DFT results

Pt$_{2}$S$_{2}$SeTe (space group P3m1), neutral H interstitial defect (H$_{i}$), 36-atom supercell, elemental reference states by PET-OMAD-S (machine-learned potential) (remark: doubtful: it includes the strain energy of another functional's geometry) → defect formation enthalpy ΔH$_{f}$ 0.19 eV